DFT results

C-type yttrium oxide, substitutional Hf impurity at the Y site neighboring a substitutional F impurity at the O site, charge -2, spin 1, on the Y site with 6 O at a mean 2.28 Å, about C1 symmetry, nucleus: Y with 5 O at 2.23 to 2.38 Å, with the most spin
functional: DD-PBE0 on HSE06 geometries
remark: hardly checked against measurements for such a metal; the orbital term is left out, and may be large; the isotropic part lacks core polarization
isotropic part of the ⁸⁹Y hyperfine tensor: -22.4 MHz
anisotropic ⁸⁹Y hyperfine parameter b (A∥ = a + 2b): -1.94 MHz